Simulation summary

When SnZr5N8 [R-3m, No. 166] is calculated with MACE-MPA-0 (machine-learned potential), the compression modulus is 154 GPa.